DFT results

Crystal  Symmetry  Theory  Formation energy relative to the convex hull [meV atom⁻¹]  Cohesive energy [eV atom⁻¹]  Mass density [g cm⁻³]  SOC-corrected formation energy [eV atom⁻¹]
K3Sr2US6  C2/m, No. 12  r2SCAN+rVV10  0.0  4.54  3.61  -1.957